r²SCAN gives the (11-1) face of ZnAl2Se2S2 (C2) (remark: may be polar) a surface energy of 0.58 J/m2.